Simulation summary

Q: What does r2SCAN give for orthorhombic Tl2CoF5 in Cmcm, No. 63?
A: The largest atomic spin magnetic moment is 3.180 μ_B.